First-principles data

## LaYBi2 in R-3m
MACE-MPA-0 (machine-learned potential) results
cell volume per atom: 34.4 Å³ per atom

## ordered MgZn0.5Cd0.5TiO4 in Imm2
PBEsol results
transverse acoustic velocity vT in polycrystalline form: 3.489 km/s
Debye characteristic temperature from elastic data: 521.2 K

## ordered Cd0.5Zn0.5Se0.25Te0.75 in P3m1
PBEsol results
remark: without LO-TO splitting
highest Γ-point phonon frequency: 194 1/cm

## Zr6Cr3Ir2Pt in Cmmm
r²SCAN results
mean density of states in a window of roughly ±0.4 eV centred on EF: 0.653 states/eV per atom
spin polarization P close to the Fermi level: -44.62 %
maximum zone-centre vibrational frequency of the computational cell: 225.7 1/cm
largest on-site spin moment: 2.039 μB
mixing enthalpy with respect to P4/mmm Zr2CrPt and P4/mmm Zr2CrIr: -1.335 meV/atom

## HgAl4As4Se in R3m
r²SCAN results
electron effective mass: 0.13 m_e

## Mn3Co4Pb in I4/mmm
PET-OMat-S (machine-learned potential) results
formation energy: 0.12 eV atom⁻¹

## InAl2N3 in I-4m2
r²SCAN results
frequency of the lowest Γ-point optical mode (negative values denote imaginary frequencies): 161.4 1/cm
direction-averaged lattice contribution to the thermal conductivity at 300 K: 97.20 W/mK
lattice contribution to the thermal conductivity normal to the c axis at 300 K: 118.1 W/mK
isotopically pure lattice thermal conductivity κ_pure at 300 K, averaged over x, y and z: 97.86 W/mK

## Cs2SnHgBr6 in R-3, +1.2% biaxial strain parallel to (0001)
SCAN results
calculated direct gap Eg,dir: 1.269 eV

## In2Al4As3PSb2 in C2
TPSS results
electron effective mass: 0.09 m_e

## Nb2AlMo in P4/mmm
MACE-MPA-0 (machine-learned potential) results
formation energy: -0.18 eV atom⁻¹

## hcp Ag in P63/mmc, +0.75% shear strain between [11-20] and [0001]
LDA results
frequency of the lowest Γ-point optical mode (negative values denote imaginary frequencies): 70.89 1/cm

## MgZn2Sc2O6 in R3m, lattice parameters set to MgZn2In2O6 values
r²SCAN results
frequency of the lowest Γ-point optical mode (negative values denote imaginary frequencies): 74.17 1/cm
mean high-frequency relative permittivity: 3.880
direction-averaged n(0): 1.970
double refraction (ne − no): -0.046

## GeGaSbSe in P3m1
r2SCAN+D3(BJ) results
direction-averaged hole mass mh (harmonic mean): 0.258 m_e

## BaHfSb2O8 in C2/m
r²SCAN results
cell volume per atom: 17.1 Å³ per atom

## B2NP in P-4m2, -2% biaxial strain parallel to (001)
r²SCAN results
total energy per atom referenced to zero strain: 11.96 meV/atom
average of the two in-plane principal stresses (tension taken as positive): -11.05 GPa

## RbCdClBr2 in P2_1/m, +0.75% biaxial strain parallel to (001)
r²SCAN results
ε(0): 8.3